Within r2SCAN+rVV10, tetragonal Ba1 S5 Sr2 Ti1 in No. 140 is found to have a calculated density of 3.83 g/cm³, an E_compound − E_competing phases of 20 meV/atom and an atomisation energy per atom of 5.12 eV per atom.
Within r2SCAN+rVV10, orthorhombic Al2 F7 Tl1 in No. 51 is found to have a calculated density of 4.73 g/cm³, an E_compound − E_competing phases of 27 meV/atom and an atomisation energy per atom of 5.12 eV per atom.
K2Tl8Se5 in P1 was studied in r2SCAN+rVV10, where its calculated density equals 7.53 g/cm³, its E_compound − E_competing phases equals 6 meV/atom and its atomisation energy per atom equals 2.88 eV per atom.
Within PBE, orthorhombic dipotassium trisulfide (K2S3) in No. 36 is found to have a calculated density of 2.03 g/cm³ and an atomisation energy per atom of 2.99 eV per atom. Measurements on it find a density of 2.12 g/cm³ (directly measured, not X-ray density).